1. Si, (V_Si + O_i) complex, charge -1, spin 1/2, about C2v symmetry, nucleus: Si with 4 Si at 2.36 to 2.38 Å, 2.38 Å from the atom with the most spin, mean of 2 alike: DD-PBE0 on HSE06 geometries net spin on the atom (in its Voronoi cell) 0.045 electrons